{"compound": "GaHfNi", "space_group": "P-62m", "method": "r2SCAN meta-GGA", "formation energy [eV per atom]": -0.68}
{"compound": "Al4FeMn3 (104)", "space_group": "P4/mmm", "method": "r2SCAN meta-GGA", "work function [eV]": 4.61}
{"compound": "Ba3P2O6", "space_group": "P-1", "method": "r2SCAN meta-GGA", "net magnetic moment [μB per atom]": 0.00}
{"compound": "FeLiMnO4", "space_group": "Imma", "system": "transition: Curie", "method": "HSE06 fit to orders", "mean-field Curie temperature by the fit to orders in HSE06 [K]": 127, "Curie-Weiss temperature by the fit to orders in HSE06 [K]": -110, "magnon bandwidth by the fit to orders in HSE06 [meV]": 35, "spin-wave stiffness by the fit to orders in HSE06 [meV Å²]": 30}